Calculated properties

PBEsol run on cadmium metasilicate (CdSiO3) (R32, #155), lattice fixed to that of ZnSiO3 finished: lowest Γ-point phonon frequency excluding acoustic modes (imaginary reported as negative) = -66.05 cm⁻¹, mean high-frequency relative permittivity = 3.962, isotropically averaged refractive index n(λ → ∞) = 1.990, Δn (ne − no) = -0.064; vs experiment: unstrained CdSiO3 (orthorhombic): refractive index = 1.739 (at 589 nm, single value listed)
PBEsol run on ScInAlN3 (C2/m) finished: lowest Γ-point phonon frequency excluding acoustic modes (imaginary reported as negative) = 116.4 cm⁻¹, mean high-frequency relative permittivity = 8.151, isotropically averaged refractive index n(λ → ∞) = 2.855
LDA run on ordered Cd0.5Zn0.5S (R3m, #160), lattice fixed to that of CdZnSe2 finished: lowest Γ-point phonon frequency excluding acoustic modes (imaginary reported as negative) = 61.85 cm⁻¹
MACE-MPA-0 (machine-learned potential) run on K2VNbO6 (Fm-3m) finished: lowest Γ-point phonon frequency excluding acoustic modes (imaginary reported as negative) = -296.5 cm⁻¹
PBEsol run on rock-salt InN (Fm-3m), -0.75% biaxial strain in the (001) plane finished: lowest Γ-point phonon frequency excluding acoustic modes (imaginary reported as negative) = 246.6 cm⁻¹
r2SCAN run on ordered HgS0.5Se0.5 (P63mc, #186) finished: lowest Γ-point phonon frequency excluding acoustic modes (imaginary reported as negative) = 14.45 cm⁻¹
r2SCAN+rVV10 run on 1T-SnSe2 (P-3m1) finished: lowest Γ-point phonon frequency excluding acoustic modes (imaginary reported as negative) = 122.9 cm⁻¹
LDA run on boron antimonide (BSb) (P-6m2, #187) finished: lowest Γ-point phonon frequency excluding acoustic modes (imaginary reported as negative) = -176.8 cm⁻¹
PBEsol run on ordered Ge0.75Si0.25 (P3m1, #156) finished: lowest Γ-point phonon frequency excluding acoustic modes (imaginary reported as negative) = 42.10 cm⁻¹
MACE-MPA-0 (machine-learned potential) run on BaPbZr2O6 (Pmm2, #25) finished: lowest Γ-point phonon frequency excluding acoustic modes (imaginary reported as negative) = 41.00 cm⁻¹
PET-OMat-S (machine-learned potential) run on silicon (Si) (C2/m, #12), biaxial ε∥ = +0.8%, (001) plane finished: lowest Γ-point phonon frequency excluding acoustic modes (imaginary reported as negative) = 108.2 cm⁻¹
rigid-ion Morse (force field) run on ordered Sn0.5Ge0.5O2 (P21/c, #14), biaxial ε∥ = -0.8%, (001) plane finished: lowest Γ-point phonon frequency excluding acoustic modes (imaginary reported as negative) = 85.08 cm⁻¹
PET-OMAD-S (machine-learned potential) run on Sn3N4 (P31c) finished: lowest Γ-point phonon frequency excluding acoustic modes (imaginary reported as negative) = 62.19 cm⁻¹
PBEsol run on Cs2PtC2 (P-3m1, #164) finished: lowest Γ-point phonon frequency excluding acoustic modes (imaginary reported as negative) = 26.61 cm⁻¹
MACE-MPA-0 (machine-learned potential) run on CoNiAl2 (P4/mmm, #123), at 16 GPa finished: lowest Γ-point phonon frequency excluding acoustic modes (imaginary reported as negative) = 197.7 cm⁻¹
PBEsol run on ordered Sc0.5Al0.5N (R-3m, #166) finished: lowest Γ-point phonon frequency excluding acoustic modes (imaginary reported as negative) = 217.2 cm⁻¹, mean high-frequency relative permittivity = 8.108